First-principles data

When In3GaO6 (Ia-3, #206) is calculated with DFT-r2SCAN, the effective mass of electrons is 0.22 m₀.
When Na3Cd2AuO6 (C2/m) is calculated with DFT-r2SCAN, the effective mass of electrons is 2.00 m₀.
We ran DFT-r2SCAN on NaPbIF2 (Cmcm) and found that its effective mass of electrons is 0.77 m₀.
When GePoO4 (I41/amd, #141) is calculated with DFT-r2SCAN, the effective mass of electrons is 1.10 m₀.
When Y2BiPuO8 (Cmmm) is calculated with DFT-r2SCAN, the effective mass of electrons is 11.00 m₀.
When Sm2(CN2)NCl (Cmmm, #65) is calculated with DFT-r2SCAN, the effective mass of electrons is 0.78 m₀.
When YWN3 (Pm, #6) is calculated with DFT-r2SCAN, the effective mass of electrons is 0.42 m₀.
We ran r2SCAN+rVV10 on Cs2MnNp2S6 (C2/m, #12) and found that its effective mass of electrons is 27.00 m₀.